Q: What does r2SCAN+D3(BJ) give for trigonal ordered HfSe1.75Te0.25 (#156)?
A: The volume is 25.9 Å³ per atom.